DFT results

* borophosphosilicate glass with a 3:2:14 molar ratio of boron to phosphorus to silicon (model composition Si28B6P4O75), reaction B-O + HCl → B-Cl + H-O of one molecule with one B-O bond, attack on the B of one BO3 unit, at a 1.35 Å bond selected for a low-lying product, leaving O shared by 1 B and 1 Si at an angle of 134°: r2SCAN on r2SCAN+rVV10 geometries (remark: barely checked against measurements; the glass is a bond-switching model; probably about 0.2 eV too low, to judge by coupled cluster on molecules; the attacked bond doesn't fully break) relative TS energy ΔE_TS (w.r.t. the gas-phase reactant and guest-free glass) 1.06 eV, energy barrier relative to the most stable pre-reaction complex at the bond 0.82 eV
* reaction CoH(tmeda)Cl* + H* → Co(tmeda)Cl* + H2* on Al/Co-terminated CoAl(110), tmeda: tetramethylethylenediamine: harmonic transition-state theory on rev-vdW-DF2 (remark: this method missed its lab check on barriers; the program warned about an electronic state) log₁₀(k_1/s⁻¹), forward step, per site with θ = 1 for each adsorbed reactant, T = 200 °C -6.0, log₁₀(k_1/s⁻¹), forward step, per site with θ = 1 for each adsorbed reactant, T = 300 °C -2.5, log₁₀(k_1/s⁻¹), forward step, per site with θ = 1 for each adsorbed reactant, T = 400 °C -0.1
* Zr(NEtMe)4 adsorbed on hydroxylated monoclinic ZrO2(-111), with 4.5 bridging OH per nm², associative (non-dissociative) adsorption at 0.75 nm⁻²: ωB97M-V//r2SCAN+rVV10 (remark: not checked against measurements; a bond of the surface opens) E_ad (negative values indicate attraction to the surface) -2.54 eV
* free-standing (001) slab of tetragonal (P42/nmc) Hf0.5Zr0.5O2 with 6 cation layers, indices in the a, b, c = 3.6, 3.6, 5.2 Å setting, Hf/Zr alternating plane by plane, after adsorption of 2 NH3 per side per 26 Å² cell: HSE06 on r2SCAN+rVV10 geometries (remark: not checked against measurements; it may have no barrier to the lower form; only metastable) surface energy σ (mean of both faces, relative to the crystal and free NH3 at 0 K) 0.64 J m⁻², relative energy ΔE taking the bulk m-phase (P21/c) and isolated NH3 at 0 K as zero 294.4 meV per cation, adsorption energy per NH3 relative to the bare film (negative if favorable) -0.528 eV
* gaseous TiCpF3⁻, doublet, anion of: (cyclopentadienyl)trifluorotitanium: ωB97X-D3(BJ) minimum Hirshfeld spin population on any F atom 0.02, maximum Hirshfeld spin population ρ_s(F) 0.04
* elementary step CH2CNHC* + * → CH2CNC* + H* on Co(0001): RPBE//rev-vdW-DF2 activation barrier relative to the adsorbed reactant 1.20 eV
* gaseous ZnMe(vinyl): PBE0-D3(BJ) molecular dipole moment 0.16 D, energy of the highest occupied molecular orbital -7.31 eV, theoretical E_LUMO − E_HOMO 6.72 eV, ZPE correction to the electronic energy 201.4 kJ mol⁻¹, standard molar entropy S°_m(298 K) 334 J/(mol K), harmonic IR peak position of the most intense band 683 cm^-1
* a (100) superlattice of rutile TiO2 and ZrO2, 2 and 2 cation planes in turn, stress-free, space group Pc, the ideal rutile cell's axes: r2SCAN+rVV10 (remark: not checked against measurements) lattice parameter a 4.716 angstrom, lattice parameter b 4.705 angstrom, c 3.154 angstrom, cell volume divided by the number of formula units 34.99 Å3, maximum angular distortion of the unit cell from 90° 0.2 °